DFT results

formula  space group  case  method  remark  substitution energy [eV]
Ge2 Ni4 Si2 Ti3  #12  Pd_Ni center, 1 in every 12 substituted  PET-OMat-S (machine-learned potential)  -  0.25
half-Heusler TiPtGe  F-43m  Be substituting for Pt, 1 in 8  DFT-HSE06  doubtful: it includes the strain energy of another functional's geometry  4.22
Nb2AlC MAX phase  P63/mmc  Hg substituting for Al, 1 in 8  DFT-PBEsol  doubtful  0.89
Ti2AlC MAX phase  -  Cl_C center, 1 in every 8 substituted  DFT-r2SCAN  -  1.73
Chevrel phase CaMo6S8  -  Te_S center (next to 1 Ca and 3 Mo), 1 in every 16 substituted  SG4  doubtful: it includes the strain energy of another functional's geometry  1.72
As1 Hf2 Ni1 P1  #194  Ag_Ni center, 1 in every 6 substituted  DFT-HSE06  doubtful  3.35
akimotoite (MgSiO3)  R-3  Zr substituting for Mg, 1 in 8  DFT-HSE06  doubtful: it includes the strain energy of another functional's geometry  4.16
A15 V3Ge  Pm-3n  Cu substituting for V, 1 in 24  r2SCAN+rVV10  -  0.64
GeSi7  P-4m2  Co substituting for Si (site 3 of 4), 1 in 28  DFT-PBEsol  -  1.48
As2 Hf4 P1 Sb1  #187  Bi_Sb center, 1 in every 4 substituted  r2SCAN+SOC  doubtful: it includes the strain energy of another functional's geometry  0.87
Hf1 Si1 W1  #62  Sn_Si center, 1 in every 8 substituted  N12  doubtful: it includes the strain energy of another functional's geometry  2.35
N5 Ti4  #87  vanadium-for-titanium substitution, 1 in every 16 substituted  r2SCAN+SOC  doubtful: it includes the strain energy of another functional's geometry  1.45
MoCr2  Fd-3m  W substituting for Cr, 1 in 16  PET-OMat-S (machine-learned potential)  -  0.53
Ni7 Ta1  #187  Pd_Ni center (site 1 of 3), 1 in every 21 substituted  DFT-r2SCAN  -  -0.10
D022 TiAl3  -  As_Al center (site 1 of 2), 1 in every 27 substituted  MACE-MPA-0 (machine-learned potential)  -  0.02
Y2TaNbO8  Cm  Mo substituting for Ta, 1 in 4  vdW-DF-C09  doubtful: it includes the strain energy of another functional's geometry  4.05
Ga8 Rh1 Sc2  #65  Hf_Sc center, 1 in every 6 substituted  DFT-r2SCAN  -  0.58
Ba4 O9 Ta2  #176  Cd_Ta center, 1 in every 4 substituted  DFT-PBEsol  -  12.26
N2 Sc1 Ta1  #194  Sb_Sc center, 1 in every 8 substituted  SevenNet-l3i5 (machine-learned potential)  -  7.20
chalcopyrite ZnSiAs2  -  Hg_Zn center, 1 in every 16 substituted  PET-MAD-S 1.6 (machine-learned potential)  -  1.04
MgLaRhSi2  I-4m2  Al substituting for Si, 1 in 10  DFT-HSE06  -  0.86
As1 Mo1 Ni1  #189  P_As center (3-fold site), 1 in every 9 substituted  DFT-PBEsol  -  -1.14
Al1 C1 N1 Zr3  #164  Sn_Zr center (next to 3 C), 1 in every 18 substituted  DFT-HSE06  -  3.75
Pd2 Sb1 Sn4  #166  Cu_Pd center, 1 in every 8 substituted  r2SCAN+rVV10  -  1.13
Al8 Mo1 W2  #12  Hg_Al center (next to 7 Al and 5 W), 1 in every 24 substituted  DFT-PBEsol  -  1.82
NbPd12Sn3  P4/mmm  Ge substituting for Sn (site 2 of 2), 1 in 6  DFT-HSE06  doubtful: it includes the strain energy of another functional's geometry  0.72
As1 Bi1 Sc2 Zr2  #107  Pb_Bi center, 1 in every 5 substituted  DFT-r2SCAN  -  0.39
Ni2SiO4 spinel  -  Hf_Ni center, 1 in every 8 substituted  r2SCAN+rVV10  doubtful: it includes the strain energy of another functional's geometry  -2.59
stannite Cu2HgGeS4  I-42m  Mo substituting for Hg, 1 in 4  r2SCAN+D3(BJ)  -  0.95
Y5Ge3  P63/mcm  Sb substituting for Ge, 1 in 12  r2SCAN+SOC  -  -0.40
Cd1 Se2 Sn1  #123  Ga_Cd center, 1 in every 8 substituted  DFT-PBEsol  -  0.07
Co1 Cu3 Ti4  #99  Mg_Ti center (site 1 of 3), 1 in every 16 substituted  vdW-DF-cx  doubtful: it includes the strain energy of another functional's geometry  1.78